We ran RPBE//r2SCAN+rVV10 on the reaction Zn* + 2 F* + CO(g) → Zn vacancy + ZnF2(CO)(g) at a top Zn atom (originally bonded to 5 F) on (110)-oriented ZnF2 surface (lateral cell area of 1.65 nm²) (remark: not checked against measurements) and found that its ΔE_rxn per atom removed (overall reaction) is 1.74 eV. We ran binary-encounter-Bethe (BEB) theory on Hartree-Fock orbitals with an ωB97M-V threshold on gaseous TiCl4(PH3) (name: tetrachloro(phosphine)titanium) (remark: not checked against measurements; Hartree-Fock's electronic state may differ from DFT's) and found that its total electron ionization (EI) cross-section maximum is 19.3 Å² and its electron energy at the ionization cross section maximum is 71 eV.